Compound, System, Theory, Remark, "N-Hf distance of the bond formed in the reaction, in the product geometry [Å]"
"chlorinated m-HfO2(-111) (2.3 terminal Cl/nm², 6.9 bridging Cl/nm²)", "reaction Cl* + Hf(NEtMe)4 → NEtMe* + HfCl(NEtMe)3 (Hf(NEtMe)4 = tetrakis(ethylmethylamido)hafnium), in-plane cell area 1.31 nm²", r²SCAN+rVV10, includes the strain of a crowded layer, 2.08